Computed values

PBEsol run on ZrO₂ (#29), neutral Va_Zr defect, 24-atom cell, O-rich growth conditions (remark: doubtful) finished: E_f = 6.06 eV
r2SCAN run on cubic Li₃Bi, neutral Va_Bi defect, 32-atom cell, Li-rich growth conditions finished: E_f = 0.92 eV
PBE run on YLuCl₆ (#174), neutral Yᵢ defect, 24-atom supercell, referenced to the pure elements (remark: doubtful: it includes the strain energy of another functional's geometry) finished: E_f = 1.86 eV
PBEsol run on Nb₂VN₃ (#31), neutral Va_Nb defect (site 1 of 2), 24-atom supercell, referenced to the pure elements (remark: doubtful: it includes the strain energy of another functional's geometry) finished: E_f = 5.13 eV
SevenNet-l3i5 (machine-learned potential) run on ordered WS₀.₅Se₁.₅ (#156), neutral W_Se defect (site 3 of 3), 24-atom supercell, referenced to the pure elements (remark: doubtful: it includes the strain energy of another functional's geometry) finished: E_f = 5.91 eV
r2SCAN+rVV10 run on AuInO₂ (#166), neutral Au_In defect, 28-atom supercell, referenced to the pure elements (remark: doubtful: it includes the strain energy of another functional's geometry) finished: E_f = 5.66 eV
PBEsol run on Ge3SSeTe (P3m1), neutral Te vacancy, 24-atom cell, from the pure elements finished: E_f = 1.92 eV
SevenNet-l3i5 (machine-learned potential) run on WTaS₃Se (#156), neutral Se_Ta defect, 24-atom supercell, referenced to the pure elements (remark: doubtful: it includes the strain energy of another functional's geometry) finished: E_f = 5.51 eV
PBE+D3(BJ) run on W₂Mo₂SSe₇ (#156), neutral Se_W defect (next to 6 Se), 36-atom supercell, referenced to the pure elements finished: E_f = 4.74 eV
PET-MAD-S 1.6 (machine-learned potential) run on PbSnS₂ (#166), neutral Sᵢ defect, 28-atom supercell, referenced to the pure elements finished: E_f = 1.07 eV
PET-OMat-S (machine-learned potential) run on As2Se3 (C2/m), neutral Se vacancy (site 1 of 3), 30-atom cell, Se-rich (remark: doubtful: it includes the strain energy of another functional's geometry) finished: E_f = 1.18 eV
LDA run on PbS2 (I4/mcm), neutral S interstitial, 24-atom cell, S-rich (remark: doubtful: it includes the strain energy of another functional's geometry) finished: E_f = 1.00 eV
r2SCAN run on NbW₂Mo₂C₅ (#156), neutral Va_W defect (site 2 of 2), 40-atom supercell, referenced to the pure elements finished: E_f = 5.93 eV
vdW-DF2 run on La₃YO₆ (#156), neutral Va_La defect (site 1 of 3), 40-atom supercell, referenced to the pure elements (remark: doubtful: it includes the strain energy of another functional's geometry) finished: E_f = 12.57 eV
AM05 run on Mg₂ZnS₃ (#71), neutral Znᵢ defect, 30-atom supercell, referenced to the pure elements (remark: doubtful: it includes the strain energy of another functional's geometry) finished: E_f = 1.92 eV
r2SCAN run on Si₆C₅Ge (#157), neutral Va_Si defect (site 3 of 3), 36-atom supercell, referenced to the pure elements finished: E_f = 3.08 eV